Calculated properties

Within r2SCAN on r2SCAN+rVV10 geometries, a surface Ru atom (bonded to 4 H and 9 Ru; 0.1 Å above the adsorbate-free surface's top heavy atom) beside reacted Cl2 (split into 2 × Cl (on Ru)) on 1 ML H(fcc)/Ru(0001) (coverage = 0.99/nm2) (remark: other products may be lower) is found to have an atoms-in-molecules (AIM) charge on Ru in the ground state of 0.19 e and a final-state Bader charge of Ru, including the core-hole charge of -0.17 e.